Simulation summary

Compound, Symmetry, System, Functional, Remark, Result
Zr₂Al₃, "Cmcm, orthorhombic", -, PBEsol, -, volume 18.3 Å³ per atom
NaC₉H₇O₇, "P-1, triclinic", -, r2SCAN+D3(BJ), -, lowest optical phonon at the zone centre (negative if imaginary) 57.15 cm⁻¹; mean electronic relative permittivity 2.680; long-wavelength refractive index (mean over directions) 1.637
MgPt₄Ag, "F-43m, cubic", -, r²SCAN, -, formation energy -0.34 eV per atom
YAu2SnAl, P4/nmm, on the lattice of YAu2GaAl, PBEsol, doubtful, density of states within about 0.2 eV of the Fermi level 0.277 states/eV per atom